Formula & Symmetry & Theory & Result \\
\hline
Au4ZnHgGe2S8 & Pm & r2SCAN & mean interatomic distance between mercury and its 6 nearest neighbouring atoms 2.771 Å; mean interatomic distance between zinc and its 6 nearest neighbouring atoms 2.605 Å \\
Ca4MnHgO6 & C2/m & r2SCAN & mean interatomic distance between mercury and its 6 nearest neighbouring atoms 2.480 Å; mean interatomic distance between manganese and its 6 nearest neighbouring atoms 2.275 Å \\